First-principles data

Formula & System & Theory & Remark & Result \\
\hline
Ti(NH2)Cp adsorbed on N/Ti-terminated TiN(100) & - & optB88-vdW//rev-vdW-DF2 & the same calculation in rev-vdW-DF2 missed its lab check & formation energy ΔE_f with respect to solid titanium and gaseous CH4, NH3 and H2 2.96 eV \\
surface-bound CuO(hfacac) on Cu(111) & hfac: hexafluoroacetylacetonate & rev-vdW-DF2 & this method missed its lab check & formation energy E_f with respect to solid copper and gaseous H2O, CH4, HF and H2 10.09 eV \\
interstitial-type H defect near the interface of a monoclinic HfO2(001) layer on non-crystalline SiO2 & 0.6 Å into the monoclinic HfO2 from interface 2, bonded to 1 O at charge +2, bonded to 1 Hf + 1 Si at charge -1, Fermi level at the VBM of monoclinic HfO2, against H2 molecules & r2SCAN & one site in one model; a lower state of another sort isn't counted; the H stays a proton, with its electrons on the stack's own atoms; not checked against measurements & E_form(q = 0) 2.06 eV \\
surface-bound Si atom on Al-terminated Al3Ti(110) & - & r2SCAN+rVV10//rev-vdW-DF2 & the same calculation in rev-vdW-DF2 missed its lab check & ΔE_form (ref. SiH4(g) and H2(g)) -0.20 eV \\
AlH(acetylacetonate) adsorbed on Al/Ni-terminated NiAl(110) & acac: acetylacetonate & r2SCAN+rVV10//rev-vdW-DF2 & the same calculation in rev-vdW-DF2 missed its lab check & formation energy ΔE_f with respect to solid aluminum and gaseous CH4, H2O and H2 2.79 eV \\
cyclo[CCH2CH2CHCCHCH2CH](ads) on Ir(111) & - & optB88-vdW//rev-vdW-DF2 & the same calculation in rev-vdW-DF2 missed its lab check & ΔE_form (ref. CH4(g) and H2(g)) 6.53 eV \\
one N atom replacing one O atom in a-InGaZnO4 at a reduced density of 4.75 g/cm³ & O site with Ga–O = 1.82 Å and In–O = 2.07, 2.17 Å before defect formation, E_F = E_CBM, chemical potentials from ½N2 and ½O2 & HSE06 (relaxed in HSE06) & a learned potential made the glass; not checked against measurements, and a related check on crystals missed; one site in one model & E_form, charge state +1 6.37 eV; E_form, charge state 0 4.68 eV; E_form, charge state -1 4.22 eV \\
CH3CH2CH2 adsorbed at the Si-terminated (011) face of MnP-structured RhSi, with axes b < a < c & - & r2SCAN+rVV10//rev-vdW-DF2 & the same calculation in rev-vdW-DF2 missed its lab check & ΔE_form (ref. CH4(g) and H2(g)) 1.06 eV \\
CH2CNC on the (0001) surface of ruthenium & - & r2SCAN+rVV10//rev-vdW-DF2 & the same calculation in rev-vdW-DF2 missed its lab check & formation energy referenced to gas-phase CH4, NH3 and H2 4.14 eV \\
IrCp(CO) adsorbed on Si-terminated IrSi(011) (axes b < a < c) & - & RPBE//rev-vdW-DF2 & the same calculation in rev-vdW-DF2 missed its lab check; some starts fell apart, so it may be short-lived & formation energy ΔE_f with respect to solid iridium and gaseous CH4, H2O and H2 8.45 eV \\
Ni(Me-amd) adsorbed on Ni-terminated δ-Ni2Si(100) (axes b < a < c) & Me-amd: N,N'-dimethylacetamidinate & rev-vdW-DF2 & this method missed its lab check & formation energy ΔE_f with respect to solid nickel and gaseous CH4, NH3 and H2 2.85 eV \\
V_O near the HfO2/Si(001) interface & 5.2 Å into the amorphous HfO2 from interface 2, the lower (001) face of Si against HfO2, at a site bonded to 3 Hf, Fermi level at the VBM of Si, against O2 molecules & r2SCAN & one site in one model; the defect moves or rebonds away from this site; a nearby site is lower; a lower structure may be missing; not checked against measurements & E_form(q = +2) 4.53 eV \\
atomic C adsorbed on Al/Rh-terminated RhAl(110) & - & r2SCAN+rVV10//rev-vdW-DF2 & the same calculation in rev-vdW-DF2 missed its lab check & ΔE_form (ref. CH4(g) and H2(g)) 3.01 eV \\
atomic Si adsorbed on Si-terminated PtSi(011) (axes b < a < c) & - & RPBE//rev-vdW-DF2 & the same calculation in rev-vdW-DF2 missed its lab check & ΔE_form (ref. SiH4(g) and H2(g)) 0.24 eV \\
Si-terminated hexagonal MoSi2(10-11) with adsorbed CH3N & - & RPBE//rev-vdW-DF2 & the same calculation in rev-vdW-DF2 missed its lab check & formation energy referenced to gas-phase CH4, NH3 and H2 0.98 eV \\
CH3C(O)CC(CH3)O on the (110) surface of molybdenum & - & rev-vdW-DF2 & this method missed its lab check & formation energy referenced to gas-phase CH4, H2O and H2 2.39 eV \\
interstitial hydrogen in amorphous indium zinc oxide (In:Zn = 1:5) & averaged across sites, E_F at the CBM, relative to half the H2 energy & DD-PBE0 & a learned potential made the glass; not checked against measurements; some of its traps are shallow in r2SCAN, and may ionise in a larger cell & E_form, charge state -1 0.52 eV \\
interstitial O in amorphous In-Ga-Zn oxide (In:Ga:Zn = 1:3:2) & at a site where it rests at charge 0 as a peroxide ion, with O bonded to Zn at 1.98 Å, Zn at 2.07 Å, and O bonded to Ga at 1.85 Å, Ga at 2.13 Å, Fermi level at the conduction band minimum, against ½O2 & DD-PBE0 & a learned potential made the glass; not checked against measurements, and a related check on crystals missed; one site in one model; includes a lasting rearrangement of the glass & E_form, charge state -2 -2.31 eV \\
an O vacancy near the interface of HfO2/SiO2 on Si(001) & 4.5 Å into the amorphous HfO2 from interface 2, the first interface of SiO2 with HfO2, at a site bonded to 3 Hf, Fermi level at the VBM of Si, against O2 molecules & HSE06 & one site in one model; not converged with the cell's size; a lower structure may be missing; not checked against measurements & E_form(q = +2) 3.48 eV \\
Ni(cyclo[C(CHCH3)CHCHCHCH]) adsorbed on Si-terminated NiSi2(111) & - & optB88-vdW//rev-vdW-DF2 & the same calculation in rev-vdW-DF2 missed its lab check; a bond is so stretched that an adsorbate may be little more than its pieces & formation energy E_f with respect to solid nickel and gaseous CH4 and H2 5.70 eV \\
CH2OH on the (211) surface of rhodium & - & rev-vdW-DF2 & this method missed its lab check & formation energy referenced to gas-phase CH4, H2O and H2 0.56 eV \\
vacant O site near the interface of amorphous Al2O3 on bixbyite-phase In2O3(001) & 7.3 Å into the bixbyite In2O3 from interface 1, at a site bonded to 4 In, Fermi level at the VBM of bixbyite In2O3, against O2 molecules & HSE06 & one site in one model; not converged with the cell's size; not checked against measurements & E_form(q = +2) -1.40 eV \\
CH2C adsorbate on the Ni/Si-terminated NiSi(111) slab with a pre-existing Si adlayer of 13.0 atoms nm⁻² & 1.16 nm² surface supercell & rev-vdW-DF2 & this method missed its lab check on clean surfaces & ΔE_form (ref. CH4(g) and H2(g)) 2.18 eV; adsorption energy difference from the bare surface (positive if weaker) 0.30 eV \\
Mo(HF)(NH) adsorbed on Mo/N-terminated β-Mo2N(001) & - & rev-vdW-DF2 & this method missed its lab check; some starts fell apart, so it may be short-lived & formation energy ΔE_f with respect to solid molybdenum and gaseous HF, NH3 and H2 0.38 eV \\